DFT results

Within DFT-PBEsol, Al2In2NPAs2 (space group No. 5) is found to have an enthalpy of formation of -0.30 eV/atom.